hydroxylated m-ZrO2(-111) surface (4.5 bridging OH/nm²), reaction O-H* + HfCl4 → O-HfCl3* + HCl at a full inhibitor layer of butanethiol (bound by BuSH + OH* → C4H9S* + H2O; 3.0 per nm²), less one molecule per cell,, 1.33 nm² periodic slab model
functional: HSE06-D3(BJ)//r2SCAN+rVV10
remark: not checked against measurements; from a constrained structure, not a true saddle; the products lie above the transition state
transition-state level, with the zero of energy at the separated reactants: -2.44 eV
ΔETS, inhibited minus uninhibited surface, each at its best site: 0.37 eV

lithium–barium neutral-atom pair in isolation, energy: CM frame, scattering: classical, potential: repulsive part, state: lowest found
functional: scalar-relativistic MP2
remark: not checked against measurements; less sure, as one determinant describes the pair poorly
σm at 300 eV: 1.28 Å²
σm at 1000 eV: 0.532 Å²
σm at 3000 eV: 0.210 Å²

gas-phase reaction SiMe3(vinyl) → SiHMe3 + C2H2
functional: CCSD(T)//PBE0-D3(BJ)
remark: not checked against measurements
ΔH_rxn at 298 K: 175.0 kJ/mol

amorphous InGaZnO4 quenched at 3 K/ps, O atom (bonded to 1 In, 1 Ga and 2 Zn; to 1 In and 3 Zn without the defect; 2.91 Å from the defect) at an O vacancy holding one H (charge -1; as H on metal; the missing O was bonded to 2 In, 1 Ga and 1 Zn; nearest metals In at 1.3 Å, In at 2.1 Å, Ga at 2.3 Å, Zn at 2.7 Å and Ga at 3.4 Å)
functional: HSE06 on r2SCAN geometries
remark: such values missed their lab check; a learned potential made the glass; metals trap two of the electrons, and in HSE06 such forms are almost never as stable as charge +1
NQCC C_Q for ¹⁷O: 2.56 MHz

Zr3Al in Pm-3m
functional: DFT (r2SCAN)
remark: not checked against measurements
electron-phonon coupling constant λ: 0.449
transport e-ph coupling strength λtr: 0.445
ωln (log-averaged phonon frequency): 16.6 meV

a-Ga-Zn-O (cation ratio Ga:Zn = 1:5), O atom (bonded to 4 Zn; 2.68 Å from the defect) at interstitial H (charge -1; as H on metal; nearest metals Zn at 1.6 Å, Zn at 1.8 Å, Zn at 1.9 Å, Zn at 3.3 Å and Zn at 3.4 Å)
functional: DFT (r2SCAN)
remark: not checked against measurements; a learned potential made the glass; usually not the lowest form at this charge; without the cell's charged background, about 0.2 eV higher per unit of positive charge; with the core hole its sign may differ
initial-state O 1s core-level binding energy shift relative to the O average in the defect-free film: -0.18 eV
defect-induced initial-state shift in the O 1s binding energy of the same atom: -0.52 eV

otherwise clean Si0.5Ge0.5(001)-2×1, strained to the lattice of Si (−2.0%), reaction PH2* → PH* + H* (decomposition of an adsorbed fragment; the group's H moves to a surface Si atom that is two bonds from its site, and its P atom bonds to a surface Ge atom that is two bonds from its site) at the two atoms of one dimer (Si-PH2 and Si-H), 2.36 nm² cell
functional: r2SCAN+rVV10
remark: not checked against measurements; a state with two lone dangling bonds may have a lower, spin-polarized form; one random arrangement of the alloy; the reference surface relaxed to a lower form
reaction energy: 0.08 eV

non-crystalline SiO2 with 4.1 surface OH groups per square nanometer, reaction O-H* + HfCpCl3 → O-Hf(C5H5)Cl2* + HCl (HfCpCl3 = trichloro(cyclopentadienyl)hafnium) at a full inhibitor layer of bis(dimethylamino)dimethylsilane (bound by SiMe2(NMe2)2 + H* → SiC4H12N* + C2H7N; 2.1 per nm²), less one molecule per cell,, surface cell area 1.45 nm², p = 10 Pa
functional: transition-state theory on HSE06-D3(BJ)//r2SCAN+rVV10
remark: not checked against measurements; one patch of a glass that a learned potential made; the reference layer relaxed to a lower form; the slab has a lower form; with estimated vibrations
Arrhenius activation energy referenced to the adsorbed state at 250 °C: 0.60 eV
log10 of the first-order rate constant for reaction of the adsorbed species, in s⁻¹, at 250 °C: 6.8
log10 of the rate constant of the reverse reaction in s⁻¹ at 250 °C: 8.2
activation energy from the local Arrhenius slope for gaseous product desorption at 250 °C: 0.25 eV
common logarithm of k_des in s⁻¹ for the volatile product at 250 °C: 12.1
lg of the reactive collision probability at the surface at 250 °C: -3.9

amorphous mixed oxide of indium, gallium and zinc in the atomic proportions 2:1:1, O atom (bonded to 3 In; 3.95 Å from the defect) at an O vacancy holding one H (charge +1; as H on metal; the missing O was bonded to 4 In; nearest metals In at 2.0 Å, In at 2.3 Å, In at 2.5 Å, In at 2.7 Å and In at 3.6 Å)
functional: LAK on r2SCAN geometries
remark: such values missed their lab check; a learned potential made the glass
NQCC C_Q for ¹⁷O: -4.74 MHz

cyclic CH(CH2CH3)CH2CH2CH2CH2 adsorbed on Si-terminated CoSi2(111)
functional: RPBE//rev-vdW-DF2
remark: the same calculation in rev-vdW-DF2 missed its lab check
energy of adsorption (negative = exothermic): 0.28 eV
formation energy referenced to gas-phase CH4 and H2: 5.95 eV

HI on clean Si(100)-p(2×2) with buckled dimers, molecular adsorption, coverage 0.85 nm⁻²
functional: rev-vdW-DF2//r2SCAN+rVV10
remark: the same calculation in r2SCAN+rVV10 missed its lab check; at best metastable, as a reacted form is lower in r2SCAN+rVV10
adsorption energy, defined as E(adsorbate/surface) − E(surface) − E(free adsorbate): -0.25 eV

individual iridium atom adsorbed on the (110) surface of copper under an equibiaxial compressive strain of 1.5%
functional: DFT (PBEsol)
remark: not checked against measurements; the adatom is metastable, as it's lower once it enters or rearranges the surface
ΔE_hop, second easiest direction: 2.680 eV
activation barrier for atomic exchange between the adatom and the surface layer: 0.207 eV

H transfer from adsorbed CH3NH to the Ni/Si-terminated NiSi(010) surface (unit cell with b < a < c) to give CH2NH* and H*
functional: harmonic transition-state theory on RPBE//rev-vdW-DF2
remark: the barrier may be too low, as DFT didn't follow the whole path
log₁₀ of the forward rate constant kf (s⁻¹) at 200 °C: 5.3
log₁₀ of the forward rate constant kf (s⁻¹) at 300 °C: 6.6
log₁₀ of the forward rate constant kf (s⁻¹) at 400 °C: 7.6
log10(k_rev/s⁻¹) at 300 °C, per site at unit coverages: 4.6

cyclopentadienyl (Cp) adlayer on Al/Ni-terminated NiAl(110), periodic surface cell of 1.64 square nanometres
functional: rev-vdW-DF2
remark: lies above a mixture of thinner and denser layers in rev-vdW-DF2
work function at a coverage of 3.7 per nm²: 3.99 eV
Bader net charge per adsorbed species (mean) at 3.7/nm²: -0.64 e

Al/TiN/Al via interface, fcc Al(111) on both sides, with 7 atomic planes of Ti-terminated rock-salt TiN(111), listed from the bottom up, strained by up to 3.7%, close-packed rows parallel, the two leads twinned
functional: DFT (r2SCAN)
remark: an idealized interface
spacing between the last plane of the lower Al and the terminal TiN plane: 2.24 Å
minimum Al-N distance at the interface between the lower Al and the TiN: 3.81 Å
minimum Al-Ti distance at the interface between the lower Al and the TiN: 2.79 Å

Ga-substituted Al0.75Sc0.25N in the zinc blende structure, with a Ga cation site fraction of 50%, 0 GPa, Ga24Sc12Al12N48 quasirandom supercell, single configuration
functional: r2SCAN+rVV10
remark: not checked against measurements
total energy difference with respect to the wurtzite phase: 66.6 meV per formula unit

rhombohedral yttrium oxyfluoride in R-3m, Ru(i) center
functional: r2SCAN with HSE06 band edges
remark: a lower state may be missing; the carriers may be the host's own; a charge may not be stable
max. stable charge state q: 5 e

β-Si3N4 in P63/m, interstitial Ta, charge +3, spin 1, about S6 symmetry, nucleus: Si with 4 N at 1.71 to 1.80 Å, 3.48 Å from the atom with the most spin, mean of 6 alike
functional: PBEsol on HSE06 geometries
net unpaired spin inside the atomic Voronoi polyhedron: 0.006 electrons

TiN(100) (clean surface), reaction [C6H5N]H* + HfCl4 → [C6H5N]HfCl3* + HCl at a full inhibitor layer of aniline (bound by aniline → C6H6N* + ½ H2; 4.5 per nm²), less one molecule per cell,, 1.78 nm² periodic slab model
functional: rev-vdW-DF2//r2SCAN+rVV10
remark: not checked against measurements; from a constrained structure, not a true saddle; the products lie above the transition state
transition-state level, with the zero of energy at the separated reactants: 0.76 eV

dissociation of adsorbed CpH into adsorbed Cp and H on Rh(211)
functional: rev-vdW-DF2
remark: not checked against measurements
ΔE_rxn (species adsorbed separately): -0.30 eV

acid hydrolysis of the Ta–O bond in the Ta2O5 cluster model TaO(OH)2-OTaO(OH)2 by aqueous H3O⁺, 1 further explicit water, etchant at 1 mol/L, hydrolysis
functional: ωB97M-V/SMD//B3LYP-D4
remark: this method missed its lab check; includes the metal's uptake of water; the metal may hold too few waters; with so few waters the separated reactants lie too high, so the etchant seems too reactive; forms with a further bridge, which can be much lower, were left out
Gibbs free energy of the reactant complex relative to the separated reactants at 25 °C: -58.8 kJ/mol
Gibbs free energy of the product complex relative to the separated reactants at 25 °C: -0.6 kJ/mol

Nb2B3 in Cmcm
functional: RPBE + Boltzmann transport
remark: the same calculation in r2SCAN missed its lab check
ρph along the a axis at 373 K: 17.0 μΩ-cm
b-axis phonon-limited resistivity at 373 K: 23.0 μΩ-cm
c-axis phonon-limited resistivity at 373 K: 12.5 μΩ-cm
direction-averaged phonon-limited resistivity at 373 K: 16.4 μΩ-cm

electron-induced dipolar dissociation of gaseous CH3CHF into H⁻ and C2H3F⁺, parent molecule: 1-fluoroethyl radical
functional: CCSD(T)//ωB97X-D3(BJ)
remark: not checked against measurements
thermochemical reaction threshold ΔE(0 K): 11.08 eV

La-doped wurtzite Al0.75Sc0.25N with La on 8.33% of cation sites, (0001) film, εxx = εyy = -2%, single SQS cell (Al32Sc12La4N48), single ferroelectric domain
functional: DFT (LDA)
remark: not checked against measurements
e33: 2.15 C/m²
e31: -0.74 C/m²
e15: -0.63 C/m²
e31,f: -1.81 C/m²

Ag(111)-supported Pt2 cluster, most favorable adsorption geometry found, cluster unreacted with the surface
functional: RPBE
remark: the same calculation in r2SCAN+rVV10 missed its lab check
binding energy per atom relative to isolated adatoms (positive = bound): 0.27 eV
E_(N−1) + E1 − EN (adsorbed clusters and isolated adatom): 0.54 eV
per-atom energy with the bulk metal as zero: 1.37 eV
binding energy per atom relative to free atoms (positive = bound): 3.46 eV

transfer of one hydrogen atom from adsorbed CHOH to the Mo/N-terminated β-Mo2N(001) surface to leave adsorbed COH
functional: RPBE//rev-vdW-DF2
remark: not checked against measurements; the program warned about an electronic state
ΔE_rxn (species adsorbed separately): -0.48 eV

threefold-coordinated N with a dangling bond (bonded to three Ga) near Si3N4/GaN interfaces on polar GaN faces, 0.8 Å into the GaN from interface 2, the N face, (000-1), of GaN against Si3N4, total charge 0, reaction: N• + H2 → N-H + H
functional: hybrid DFT (HSE06)
remark: one path at one site in one model; the released atom ends up bonded, not free; the reactants have a lower arrangement; not checked against measurements
initial-state energy, EIS, with the lone neutral dangling bond and H2 in the gas phase as the energy zero: 0.36 eV

CHCHC/Ir(211) adsorption system
functional: RPBE//rev-vdW-DF2
remark: the same calculation in rev-vdW-DF2 missed its lab check
formation energy referenced to gas-phase CH4 and H2: 3.21 eV

cleavage of the Ru(CO)2–F bond in gas-phase RuF(CO)2
functional: PBE0-D3(BJ)//ωB97X-D3(BJ)
remark: not checked against measurements
0 K bond dissociation energy: 4.78 eV

boron–sodium neutral-atom pair in isolation, pair energy minus the sum of the isolated-atom energies, lowest state found
functional: scalar-relativistic CCSD(T)
remark: not checked against measurements
pair potential V(r) at r = 0.6 Å: 101.8 eV
pair potential V(r) at r = 0.7 Å: 60.41 eV
pair potential V(r) at r = 0.8 Å: 37.65 eV
pair potential V(r) at r = 0.9 Å: 24.77 eV
pair potential V(r) at r = 1 Å: 17.13 eV
pair potential V(r) at r = 1.1 Å: 12.31 eV

CuAu-ordered GaAlAs2 in P-4m2, P on Ga's site, an ordered alloy
functional: r2SCAN with HSE06 band edges
charge-state transition level (2+/+) referenced to the VBM: 0.67 eV
charge-state transition level (2+/+) under the CBM: 1.18 eV
charge-state transition level (+/0) referenced to the VBM: 1.11 eV
charge-state transition level (+/0) under the CBM: 0.73 eV
charge-state transition level (0/−) referenced to the VBM: 1.62 eV
charge-state transition level (0/−) under the CBM: 0.22 eV

gaseous SnCl3(acac), acac: acetylacetonato
functional: PBE0-D3(BJ)
magnitude of the dipole moment: 7.21 D
HOMO energy level: -7.92 eV
calculated frontier orbital energy gap: 5.49 eV
ZPE correction to the electronic energy: 306.2 kJ/mol
standard molar entropy at 298 K: 520 J/(mol K)
harmonic vibrational frequency of the most intense IR band: 1647 cm^-1